Computed values

DFT (LDA) predicts that tetragonal HfNi$_{4}$Zn$_{2}$Ge (space group P4/mmm, tetragonal) (remark: doubtful: it includes the strain energy of another functional's geometry) has an energy of formation of -0.4 eV per atom.
DFT-PBEsol predicts that anti-La2O3-type Mg$_{3}$N$_{2}$ has an energy of formation of -0.7 eV per atom. Experiment gives Mg3N2 (cubic, Ia-3) a formation enthalpy of -461 kJ/mol, or -0.956 eV/atom.
TPSS gives monoclinic Mg$_{2}$Cd$_{5}$S$_{5}$Se$_{2}$ (space group Cm, monoclinic) (remark: doubtful: it includes the strain energy of another functional's geometry) an energy of formation of -0.8 eV per atom.
r2SCAN+rVV10 predicts that triclinic Ni$_{2}$Pd$_{2}$Au$_{3}$In$_{2}$ (space group P$\bar{1}$, triclinic) (57% unlike-species pairs, P$\bar{1}$ ordering) (remark: doubtful: it includes the strain energy of another functional's geometry) has an energy of formation of -0.2 eV per atom.